DFT results

Formula	Method	Remark	Result
amorphous Si–Mg–Ti–O–N (20.5 at.% Si, 16.4 at.% Mg, 4.1 at.% Ti, 46.1 at.% O and 13 at.% N)	DFT-HSE06	a learned potential made the glass	calculated Eg including tail states 3.640 eV
amorphous Al63Si21Sc16 oxide	DFT-HSE06	a learned potential made the glass	calculated Eg including tail states 5.456 eV
amorphous Al–Si–Y–O (27.1 at.% Al, 9.2 at.% Si, 1.9 at.% Y and 61.8 at.% O)	DFT-HSE06	a learned potential made the glass	calculated Eg including tail states 5.435 eV
amorphous Si–Al–Ti–O–N (31.7 at.% Si, 3 at.% Al, 2.2 at.% Ti, 44.8 at.% O and 18.3 at.% N)	DFT-HSE06	a learned potential made the glass	calculated Eg including tail states 3.375 eV
amorphous Si–Sc–O–N (26.3 at.% Si, 10.7 at.% Sc, 51.7 at.% O and 11.3 at.% N)	DFT-HSE06	a learned potential made the glass	calculated Eg including tail states 4.425 eV
amorphous Si–Ta–Mg–Al–O–N (21.2 at.% Si, 7.4 at.% Ta, 5.6 at.% Mg, 3 at.% Al, 46.5 at.% O and 16.3 at.% N)	DFT-HSE06	a learned potential made the glass	calculated Eg including tail states 3.937 eV
amorphous Si53Mg30Sc17 oxide	DFT-r2SCAN	a learned potential made the glass	calculated Eg including tail states 4.471 eV
amorphous Si–Y–O (25.5 at.% Si, 9.4 at.% Y and 65.1 at.% O)	DFT-r2SCAN	a learned potential made the glass	calculated Eg including tail states 4.637 eV
amorphous Si–Al–O–N (22.5 at.% Si, 15.7 at.% Al, 48.2 at.% O and 13.6 at.% N)	DFT-HSE06	a learned potential made the glass	calculated Eg including tail states 4.707 eV
amorphous Si–Al–Y–O (25.2 at.% Si, 5.9 at.% Al, 3.8 at.% Y and 65 at.% O)	DFT-HSE06	a learned potential made the glass	calculated Eg including tail states 5.701 eV
amorphous Si73Al17Ti10 oxynitride with 33% N	DFT-HSE06	a learned potential made the glass	calculated Eg including tail states 3.323 eV
amorphous Si50Mg31Ti10Y9 oxynitride with 32% N	DFT-r2SCAN	a learned potential made the glass	calculated Eg including tail states 2.375 eV
amorphous Mg–Si–O–N (22 at.% Mg, 22 at.% Si, 35.8 at.% O and 20.1 at.% N)	DFT-r2SCAN	a learned potential made the glass	calculated Eg including tail states 3.182 eV
amorphous Si–La–Y–O (17.2 at.% Si, 9.9 at.% La, 9.5 at.% Y and 63.4 at.% O)	DFT-HSE06	a learned potential made the glass	calculated Eg including tail states 5.793 eV
amorphous Si–Al–O (28.8 at.% Si, 5.5 at.% Al and 65.8 at.% O)	DFT-HSE06	a learned potential made the glass	calculated Eg including tail states 5.897 eV
amorphous Si–Ta–Ti–O–N (24.3 at.% Si, 7.4 at.% Ta, 3.5 at.% Ti, 46 at.% O and 18.8 at.% N)	DFT-HSE06	a learned potential made the glass	calculated Eg including tail states 3.411 eV
amorphous Si–Al–Ti–O (27.8 at.% Si, 3.7 at.% Al, 2.4 at.% Ti and 66 at.% O)	DFT-r2SCAN	a learned potential made the glass	calculated Eg including tail states 3.276 eV
amorphous Si91Ti9 oxynitride with 37% N	DFT-r2SCAN	a learned potential made the glass	calculated Eg including tail states 2.349 eV
amorphous Si–Y–La–O–N (17.9 at.% Si, 17.1 at.% Y, 5.7 at.% La, 38 at.% O and 21.4 at.% N)	DFT-r2SCAN	a learned potential made the glass	calculated Eg including tail states 3.304 eV
amorphous Al–Si–Ta–O (22.8 at.% Al, 11.4 at.% Si, 2.6 at.% Ta and 63.3 at.% O)	DFT-HSE06	a learned potential made the glass	calculated Eg including tail states 5.503 eV
amorphous Si–Al–Y–O (19.8 at.% Si, 10.5 at.% Al, 5.8 at.% Y and 64 at.% O)	DFT-HSE06	a learned potential made the glass	calculated Eg including tail states 5.790 eV
amorphous Si–Ta–O–N (30 at.% Si, 5.3 at.% Ta, 47.9 at.% O and 16.8 at.% N)	DFT-HSE06	a learned potential made the glass	calculated Eg including tail states 3.308 eV
amorphous Na2Si2O5	DFT-HSE06	a learned potential made the glass	calculated gap including band-tail states 5.22 eV
amorphous Si–Al–Mg–O (16.9 at.% Si, 13 at.% Al, 8.4 at.% Mg and 61.7 at.% O)	DFT-HSE06	a learned potential made the glass	calculated Eg including tail states 5.388 eV